Computed values

formula; symmetry; system; method; energy of formation [eV per atom]
RbPdCrF₆; F-43m; -; HSE06; -2.47
Pt₅AgAs; P4/mmm; -; r2SCAN; -0.11
BiAlSiO₅; C2/c; -; PBE; -2.34
MgTeO₃ (magnesium tellurite); R-3; -; PBE; -1.73
LuV2Ga4; I4/mmm; -; r2SCAN; -0.50
V(PO4)(OH); C2/c; -; r2SCAN; -2.24
SrRe2P2; I4/mmm; no spin; r2SCAN; -0.57
Hf₃WPt₄In₂; Cmmm; -; r2SCAN; -0.76